Simulation summary

Within HSE06-D3(BJ)//r2SCAN+rVV10, the etch step (*Si)SiH2(OH) + H2O(g) → *SiH + SiH2(OH)2(g) (H2O breaking the last Si-Si back bond) on (111) surface of silicon with every outermost atom terminated by a single hydrogen atom (1.15 nm² surface cell) (remark: its k-points omit Γ, so the gap may be too wide) is found to have a calculated initial thin-slab band gap including surface states of 1.85 eV, an energy of the highest occupied state of the initial slab, referenced to vacuum of -5.49 eV, a slab LUMO energy vs. vacuum before the reaction step of -3.64 eV, a calculated band gap of the thin slab at the transition state, including surface states of 1.84 eV, a calculated HOMO–LUMO gap of the thin slab after the step (including surface states, any gaseous product removed) of 1.85 eV and a highest occupied energy level of the slab relative to vacuum after the reaction step and removal of any gaseous product of -5.27 eV.
The etch step (*O)SiF3 + HF(g) + H2O(g) → *OH + H2O(g) + SiF4(g) (HF breaking the last Si-O back bond, with H2O as the proton's relay; once the site has reacted with 2 HF) on (101) surface of α-cristobalite SiO₂ with 4.9 fluorine atoms per square nanometer (1.63 nm² surface cell) was studied in HSE06-D3(BJ)//r2SCAN+rVV10 (remark: the saddle covers only a later part of the step), where its calculated band gap of the thin slab at the transition state, including surface states equals 8.17 eV.
Within HSE06-D3(BJ)//r2SCAN+rVV10, the etch step (*N)3SiF + HF(g) → (*N)2SiF2 + *NH (HF breaking the Si-N back bond) on non-crystalline Si₃N₄ with surface concentrations [NH₂] = 4.3 nm⁻² and [NH] = 4.3 nm⁻² (at the silicon atom that originally has one 1.60 Å Si-F bond and 1.73, 1.76 and 1.78 Å Si-N bonds, losing the 1.78 Å bond, 1.16 nm² per cell) (remark: one patch of a glass that a learned potential made; one site of one small amorphous model; the surface is metastable, as it has a lower form) is found to have a calculated initial thin-slab band gap including surface states of 4.57 eV, an energy of the highest occupied state of the initial slab, referenced to vacuum of -5.57 eV, a slab LUMO energy vs. vacuum before the reaction step of -1.00 eV and a calculated band gap of the thin slab at the transition state, including surface states of 4.75 eV.